Calculated properties

compound  case  theory  remark  result
aqueous cleavage of the Si-O bond of SiF3-OSO2OH (a cluster model of SiO2 in sulfuric acid) by acid hydrolysis with H3O⁺  extra explicit waters: 3, etchant: 1 M, mechanism: associative  ωB97M-V/SMD//B3LYP-D4  this method missed its lab check; no saddle was found, so a constrained structure stands in for it; probably too high, as the hydronium must stay beside the bond  electronic energy of the second transition state relative to the separated reactants (Si-O forms) -56.2 kJ/mol
NH3-aided aqueous reaction of water with the SiGe model cluster Ge(SiH3)(OH)2-SiH3 that breaks the Ge–Si bond  extra explicit waters: 3, etchant: 1 M, mechanism: associative  ωB97M-V/SMD//B3LYP-D4  this method missed its lab check; the vibrations don't confirm a saddle  electronic energy of the second transition state relative to the separated reactants (Ge-Si breaks) 43.7 kJ/mol
the aqueous cleavage of the Si-H bond of Si(GeH3)(SiH3)(OH)-H (a cluster model of SiGe) by F⁻  3 further explicit waters, etchant at 1 mol/L, associative path  ωB97M-V/SMD//B3LYP-D4  this method missed its lab check; no saddle was found, so a constrained structure stands in for it  electronic energy of the second transition state relative to the separated reactants (Si-H breaks) 27.3 kJ/mol
aqueous oxidation of the Si-C bond of Si(OSiH3)3-CH3 (a cluster model of a low-k organosilicate) by peracetic acid  with 3 extra water molecules treated explicitly, 1 mol L⁻¹ etchant, oxidation via a multistep mechanism  ωB97M-V/SMD//B3LYP-D4  this method missed its lab check; probably too high, as this functional overestimates saddles with a long O-O bond  electronic energy of the second transition state relative to the separated reactants (C-O forms, Si-C breaks, O-O breaks and H transfer) 96.7 kJ/mol
Ge-O bond breaking by HCl(aq) in a cluster model of germanium (GeH2(GeH3)-OH)  1 M pre-complexed etchant, +3 explicit H2O, associative route  ωB97M-V/SMD//B3LYP-D4  this method missed its lab check; no saddle was found, so a constrained structure stands in for it  electronic energy of the second transition state relative to the separated reactants (Ge-O breaks) -46.9 kJ/mol
the aqueous oxidation of the Ga-As bond of Ga(OH)2(H2O)-AsH2 (a cluster model of GaAs) by H2O2  1 further explicit water, etchant at 1 mol/L, multistep oxidation  ωB97M-V/SMD//B3LYP-D4  this method missed its lab check; no saddle was found, so a constrained structure stands in for it; includes the metal's uptake of water; the metal may hold too few waters  electronic energy of the second transition state relative to the separated reactants (Ga-As breaks) -277.5 kJ/mol
acid hydrolysis of the Si–O bond in the SiO2 cluster model Si(OH)2F-OSiH3 by aqueous H3O⁺  1 further explicit water, etchant at 1 mol/L, associative path  ωB97M-V/SMD//B3LYP-D4  this method missed its lab check; a structure keeps a stray imaginary mode; with so few waters the separated reactants lie too high, so the etchant seems too reactive  electronic energy of the second transition state relative to the separated reactants (Si-O breaks and H transfer) 27.2 kJ/mol
the aqueous cleavage of the Mo-O bond of MoO2(OH)-OMoO2OH (a cluster model of MoO3) by F⁻  3 further explicit waters, etchant at 1 mol/L, a path on which the metal first binds the new group  ωB97M-V/SMD//B3LYP-D4  this method missed its lab check; the vibrations don't confirm a saddle; includes the metal's uptake of water; the metal may hold too few waters; forms with a further bridge, which can be much lower, were left out  electronic energy of the second transition state relative to the separated reactants (Mo-O breaks) -87.6 kJ/mol
aqueous In-P scission with HF as the etching species (In(OH)2(H2O)-PH2 cluster for InP)  3 additional explicit water molecules, 1 M etchant, pathway in which the metal first binds the incoming group  ωB97M-V/SMD//B3LYP-D4  this method missed its lab check; no saddle was found, so a constrained structure stands in for it; includes the metal's uptake of water; the metal may hold too few waters  electronic energy of the second transition state relative to the separated reactants (In-F forms) -24.0 kJ/mol
F⁻-induced Si–Ge bond scission in the SiGe model cluster SiH3-GeH3 in water  extra explicit waters: 3, etchant: 1 M, mechanism: associative  ωB97M-V/SMD//B3LYP-D4  this method missed its lab check; no saddle was found, so a constrained structure stands in for it  electronic energy of the second transition state relative to the separated reactants (Si-Ge breaks) 9.7 kJ/mol; electronic energy of the third transition state relative to the separated reactants (Si-O forms) 9.7 kJ/mol
oxidation of the Ge–Si bond in the SiGe cluster model Ge(SiH3)(OH)2-SiH3 by H2O2 in aqueous solution  with 6 extra water molecules treated explicitly, 1 mol L⁻¹ etchant, oxidation via a multistep mechanism  ωB97M-V/SMD//B3LYP-D4  this method missed its lab check; no saddle was found, so a constrained structure stands in for it  electronic energy of the second transition state relative to the separated reactants (Ge-Si breaks) 0.6 kJ/mol
aqueous silicon–hydrogen bond oxidation in the Si(SiH3)2(OH)–H cluster model of Si with H2O2 as the oxidizer  with 3 extra water molecules treated explicitly, 1 mol L⁻¹ etchant, oxidation via a multistep mechanism  ωB97M-V/SMD//B3LYP-D4  this method missed its lab check; probably too high, as this functional overestimates saddles with a long O-O bond  electronic energy of the second transition state relative to the separated reactants (H-O forms, Si-H breaks, O-O breaks and 2 H transfers) 75.7 kJ/mol